Simulation summary

- KMo2(P2O7)2 in P-1: r²SCAN+U E_hull 0.0 meV/atom, mass per unit volume 3.39 g/cm^3
- ordered Ta0.5Nb1.5S3 in #182: r²SCAN E_coh with spin-orbit coupling 5.69 eV atom⁻¹